Sm2MnFeO6 (P21/c) by DFT (r2SCAN) (remark: 4f moments left out) -> largest atomic moment 3.81 μB, magnetisation 0.00 T, lead of parallel spins over the best other order -104 meV per magnetic atom